DFT results

Calculations on Pd3 Sr2 (space group Immm) with r2SCAN yield an incompressibility of 67 GPa.

With PBEsol, we obtain for Cd6SnO8 (space group Fm-3m) an incompressibility of 127 GPa.

Calculations on F2 S2 Sb1 Sc1 (space group Pmn2_1) with SevenNet-l3i5+D3(BJ) (machine-learned potential) yield an incompressibility of 28 GPa.

With PET-OMAD-S+D3(BJ) (machine-learned potential), we obtain for MgHgGe2As3P (space group P1) an incompressibility of 64 GPa.

With PBEsol, we obtain for As1 Au4 Ba2 Ca2 P3 (space group Cm) an incompressibility of 70 GPa.

Calculations on Hg1 O1 Sb1 Se1 (space group C2) with PBEsol yield an incompressibility of 28 GPa.

Calculations on Be1 Mg3 O4 (space group I-42m) with MACE-MPA-0 (machine-learned potential) yield an incompressibility of 132 GPa.

Calculations on Ba1 Cd2 La1 Zn2 (space group P-3m1) with PET-OMAD-S (machine-learned potential) yield an incompressibility of 38 GPa.

Calculations on Sr3PBr3 (space group Pm-3m) with HSE06 yield an incompressibility of 33 GPa.

Calculations on Ni1 Pd1 Si2 (space group Pmm2) with PET-OMat-S (machine-learned potential) yield an incompressibility of 160 GPa.

Calculations on Sc2 Te1 (space group P6_3mc) with PBEsol yield an incompressibility of 60 GPa.

With BLYP, we obtain for Cl6 Pd1 Tl2 (space group Fm-3m) an incompressibility of 14 GPa.

Calculations on Au1 Ca1 Pt1 Sr1 (space group F-43m) with PBEsol yield an incompressibility of 60 GPa.

Calculations on La2AuNi2 (space group Immm) with PET-OMat-S (machine-learned potential) yield an incompressibility of 70 GPa.

Calculations on Cu4 Ru1 Ta1 (space group F-43m) with r2SCAN yield an incompressibility of 222 GPa.

Calculations on Cu3 Mo3 Rh2 (space group P-4m2) with PBEsol yield an incompressibility of 238 GPa.

Calculations on Sc3GeTe2 (space group Immm) with HSE06 yield an incompressibility of 71 GPa.

Calculations on Ca1 Cd2 Pt4 Y3 (space group C2) with PBEsol yield an incompressibility of 106 GPa.

With PBEsol, we obtain for C1 Mo1 N1 Ti1 (space group P2/m) an incompressibility of 325 GPa.

With PET-OMAD-S (machine-learned potential), we obtain for Nb7Au (space group P4/mmm) an incompressibility of 160 GPa.

Calculations on MoNb4CN4 (space group P3m1) with PBEsol yield an incompressibility of 335 GPa.

Calculations on Pb6HgSe7 (space group I4/mmm) with SevenNet-0 (machine-learned potential) yield an incompressibility of 39 GPa.

With PBEsol, we obtain for Zr2Rh2AsP (space group P-4m2) an incompressibility of 169 GPa.

With HSE06, we obtain for Pd3RuSi8 (space group Pm-3m) an incompressibility of 158 GPa.

Calculations on Ge1 N8 Sc6 Zn1 (space group P-42m) with PBEsol yield an incompressibility of 149 GPa.

With PET-OMAD-S (machine-learned potential), we obtain for In2 N1 Ti6 (space group Fm-3m) an incompressibility of 126 GPa.

Calculations on Al1 In1 Mg1 Sc1 (space group Pmmm) with PET-OMat-S (machine-learned potential) yield an incompressibility of 64 GPa.

Calculations on SrBa3S4 (space group Cmmm) with MACE-MPA-0 (machine-learned potential) yield an incompressibility of 44 GPa.

Calculations on Hf1 Nb2 O8 Sr1 (space group P-3m1) with PET-OMat-S (machine-learned potential) yield an incompressibility of 69 GPa.

Calculations on NiCu2Al (space group P4/mmm) with EAM (force field) yield an incompressibility of 76 GPa.

Calculations on Hf3S2Se3Te (space group P3m1) with rVV10 yield an incompressibility of 35 GPa.

Calculations on C1 Mo1 N2 Nb2 (space group I4/mmm) with PBEsol yield an incompressibility of 318 GPa.